DFT results

According to r2SCAN+U+rVV10, TlCr2Br6 (P-31m) has a theoretical band gap with spin-orbit coupling of 0.00 eV. At the r2SCAN+rVV10 level, La4Au3Sb8 (P-4m2) shows a theoretical band gap with spin-orbit coupling of 0.00 eV. At the r2SCAN+rVV10 level, Ba3Pt2Bi7 (P2/m) shows a theoretical band gap with spin-orbit coupling of 0.00 eV. At the r2SCAN level, PbEuTeO6 (P312) shows a theoretical band gap with spin-orbit coupling of 0.00 eV. At the r2SCAN level, FrCrN2 (Fd-3m) shows a theoretical band gap with spin-orbit coupling of 0.00 eV. According to r2SCAN+U+rVV10, TlV2Cl6 (C2/m) has a theoretical band gap with spin-orbit coupling of 0.00 eV. At the r2SCAN level, PrNi5Sn (P63/mmc) (remark: 4f levels left out) shows a theoretical band gap with spin-orbit coupling of 0.00 eV. According to r2SCAN+rVV10, BiSn3Te6 (P21/m) has a theoretical band gap with spin-orbit coupling of 0.00 eV.